Simulation summary

Compound; Method; Remark; n-type barrier height [eV]; p-type barrier height [eV]
La2O2S(0001) contacted by Hf5Te4(110); r2SCAN+rVV10 with HSE06 band edges; this method failed a lab check: a barrier's change between two metals on one substrate; 0.613; 3.47